Simulation summary

MS-B86bl run on TaNb2Si6(001) surface (No. 21), 13.1 Å thick layer finished: E_vac − EF = 3.94 eV
r2SCAN+D3(BJ)-ATM+SOC run on ZrTa2Si2 (P4/mbm), (100) surface, 10.3 Å film finished: E_vac − EF = 4.35 eV
GGA-PBEsol run on SrMgGe(001) surface (No. 62), 16.9 Å thick layer finished: E_vac − EF = 2.33 eV
DFT-LDA run on MgAuIn(110) surface (No. 216), 9.1 Å thick layer finished: E_vac − EF = 4.12 eV